DFT results

According to DFT (r2SCAN), tetragonal Ca$_2$Pt$_4$Si$_3$As [P-4m2, #115] has a nearest neighbours (Pt–Si) of 2.39 Å, a nearest neighbours (Pt–As) of 2.49 Å and a nearest neighbours (Ca–Si) of 3.22 Å. According to DFT (r2SCAN), LaNi4P3 [P4/mmm] has a nearest neighbours (Ni–P) of 2.22 Å and a nearest neighbours (La–P) of 3.14 Å.